Computed values

MoTiS$_3$Se [P3m1]
functional: r2SCAN+D3(BJ)
remark: doubtful: the average over energy may be far from the value at the Fermi level itself, and can even change the other way
density of states within about 0.4 eV of the Fermi level: 0.161 states/eV per atom

CdCr$_6$Ge [Pm$\bar{3}$]
functional: DFT-PBE
density of states within about 0.4 eV of the Fermi level: 0.738 states/eV per atom

Bi$_3$Se$_4$ [R$\bar{3}$m], P at the Se position (6-fold site), with 25% phosphorus
functional: DFT (LDA)
density of states within about 0.4 eV of the Fermi level: 0.046 states/eV per atom

Zr3CN2 [P-3m1], neutral Zr vacancy (site 3 of 3), 36-atom cell
functional: DFT (LDA)
density of states within about 0.4 eV of the Fermi level: 0.243 states/eV per atom

Ti$_3$Hf$_4$N$_7$ [R$\bar{3}$m], O at the N position (site 1 of 4), with 14.3% oxygen
functional: r2SCAN+D3(BJ)-ATM
density of states within about 0.4 eV of the Fermi level: 0.380 states/eV per atom

NiCoP$_2$ [Pmma]
functional: DFT-PBE
density of states within about 0.4 eV of the Fermi level: 0.574 states/eV per atom

Si4GeC3 [Cm], neutral Si vacancy (site 1 of 4), 32-atom cell
functional: DFT (LDA)
density of states within about 0.4 eV of the Fermi level: 0.099 states/eV per atom

Nb$_2$LaKO$_6$ [P4/mmm]
functional: DFT-r2SCAN
density of states within about 0.4 eV of the Fermi level: 0.300 states/eV per atom